Simulation summary

| Compound | Space group | Method | Remark | Computed fundamental gap including spin–orbit effects [eV] | experiment |
|---|---|---|---|---|---|
| zirconium tritelluride | P21/m | HSE06 | - | 0.00 | band gap = 0 eV (monoclinic, a metal, no gap) |
| YBi15Ti12O48 | P1 | r2SCAN | - | 2.55 | - |
| ordered LaSb0.5P0.5 | P4/mmm | HSE06 | - | 0.00 | - |
| TmRhSn | P-62m | r2SCAN | 4f levels left out | 0.00 | - |